{"compound": "tetragonal rutile tin dioxide", "system": "complex formed by Zn incorporated on the Sn sublattice and F incorporated on the O sublattice (Zn_Sn–F_O), charge 0, spin 1/2, about Cs symmetry, nucleus: Sn with 6 O at 2.01 to 2.08 Å, 4.71 Å from the atom with the most spin", "method": "DD-PBE0 on HSE06 geometries", "remark": "the isotropic part lacks core polarization", "isotropic ¹¹⁹Sn hyperfine coupling a [MHz]": 13.6, "axial ¹¹⁹Sn hyperfine coupling b (A∥ = a + 2b) [MHz]": 0.33}